DFT results

1. gas-phase reaction BCl(NMe2)2 → BCl(NMe2) + NMe2: a collision-limit estimate on r²SCAN-D4//PBE0-D3(BJ) (remark: not checked against measurements) log10 of an upper bound on the high-pressure rate constant in s⁻¹ (200 °C) -26.5, log10 of an upper bound on the high-pressure rate constant in s⁻¹ (300 °C) -18.4, log10 of an upper bound on the high-pressure rate constant in s⁻¹ (400 °C) -12.7
2. gas-phase reaction In(SiH3)Cl2 → InCl2 + SiH3: a collision-limit estimate on ωB97M-V//PBE0-D3(BJ) (remark: not checked against measurements) log10 of an upper bound on the high-pressure rate constant in s⁻¹ (200 °C) -10.6, log10 of an upper bound on the high-pressure rate constant in s⁻¹ (300 °C) -5.5, log10 of an upper bound on the high-pressure rate constant in s⁻¹ (400 °C) -2.0
3. gas-phase reaction [Zn(OSiMe3)2]2 → 2 Zn(OSiMe3)2: a collision-limit estimate on ωB97M-V//PBE0-D3(BJ) (remark: not checked against measurements) log10 of an upper bound on the high-pressure rate constant in s⁻¹ (200 °C) 3.4, log10 of an upper bound on the high-pressure rate constant in s⁻¹ (300 °C) 6.7, log10 of an upper bound on the high-pressure rate constant in s⁻¹ (400 °C) 9.0
4. the gas-phase reaction NbCl4(NiPr2) → NbCl4 + NiPr2: a collision-limit estimate on ωB97M-V//PBE0-D3(BJ) (remark: not checked against measurements; unsure, as CCSD(T) disagrees) log10 of an upper bound on the high-pressure rate constant in s⁻¹ (200 °C) -5.4, log10 of an upper bound on the high-pressure rate constant in s⁻¹ (300 °C) -0.9, log10 of an upper bound on the high-pressure rate constant in s⁻¹ (400 °C) 2.2
5. gas-phase reaction TiF3(OH) → TiF3 + OH: a collision-limit estimate on CCSD(T)//PBE0-D3(BJ) (remark: not checked against measurements) log10 of an upper bound on the high-pressure rate constant in s⁻¹ (200 °C) -31.9, log10 of an upper bound on the high-pressure rate constant in s⁻¹ (300 °C) -23.4, log10 of an upper bound on the high-pressure rate constant in s⁻¹ (400 °C) -17.4
6. gas-phase reaction Co(acac)(cod) → Co(cod) + acac, acac: acetylacetonato, cod: 1,5-cyclooctadiene: a collision-limit estimate on r²SCAN-D4//PBE0-D3(BJ) (remark: not checked against measurements; a ground state's spin is unsure) log10 of an upper bound on the high-pressure rate constant in s⁻¹ (200 °C) -25.7, log10 of an upper bound on the high-pressure rate constant in s⁻¹ (300 °C) -17.8, log10 of an upper bound on the high-pressure rate constant in s⁻¹ (400 °C) -12.2
7. the gas-phase reaction TaCl2(NH2)3 → TaCl(NH2)3 + Cl: a collision-limit estimate on ωB97M(2)//PBE0-D3(BJ) (remark: not checked against measurements) log10 of an upper bound on the high-pressure rate constant in s⁻¹ (200 °C) -28.2, log10 of an upper bound on the high-pressure rate constant in s⁻¹ (300 °C) -20.2, log10 of an upper bound on the high-pressure rate constant in s⁻¹ (400 °C) -14.6
8. the gas-phase reaction Mg(dmamp)2 → Mg(dmamp) + dmamp, dmamp: 1-dimethylamino-2-methyl-2-propoxo: a collision-limit estimate on ωB97M(2)//PBE0-D3(BJ) (remark: not checked against measurements) log10 of an upper bound on the high-pressure rate constant in s⁻¹ (200 °C) -32.0, log10 of an upper bound on the high-pressure rate constant in s⁻¹ (300 °C) -22.5, log10 of an upper bound on the high-pressure rate constant in s⁻¹ (400 °C) -15.9
9. gas-phase reaction ReO3Cl → ReO3 + Cl: a collision-limit estimate on CCSD(T)//PBE0-D3(BJ) (remark: not checked against measurements) log10 of an upper bound on the high-pressure rate constant in s⁻¹ (200 °C) -26.6, log10 of an upper bound on the high-pressure rate constant in s⁻¹ (300 °C) -19.0, log10 of an upper bound on the high-pressure rate constant in s⁻¹ (400 °C) -13.7
10. gas-phase reaction Zr(NMe2)3(NEtMe) → Zr(NMe2)2(NEtMe) + NMe2: a collision-limit estimate on r²SCAN-D4//PBE0-D3(BJ) (remark: not checked against measurements) log10 of an upper bound on the high-pressure rate constant in s⁻¹ (200 °C) -17.7, log10 of an upper bound on the high-pressure rate constant in s⁻¹ (300 °C) -11.1, log10 of an upper bound on the high-pressure rate constant in s⁻¹ (400 °C) -6.5
11. gas-phase reaction SnMe3(NC4H8) → SnMe3 + NC4H8, NC4H8: pyrrolidino: a collision-limit estimate on r²SCAN-D4//PBE0-D3(BJ) (remark: not checked against measurements) log10 of an upper bound on the high-pressure rate constant in s⁻¹ (200 °C) -6.1, log10 of an upper bound on the high-pressure rate constant in s⁻¹ (300 °C) -1.6, log10 of an upper bound on the high-pressure rate constant in s⁻¹ (400 °C) 1.5
12. gas-phase reaction NbBr → Nb + Br: a collision-limit estimate on ωB97M-V//PBE0-D3(BJ) (remark: not checked against measurements; spin-orbit coupling is treated only roughly) log10 of an upper bound on the high-pressure rate constant in s⁻¹ (200 °C) -25.8, log10 of an upper bound on the high-pressure rate constant in s⁻¹ (300 °C) -18.8, log10 of an upper bound on the high-pressure rate constant in s⁻¹ (400 °C) -13.8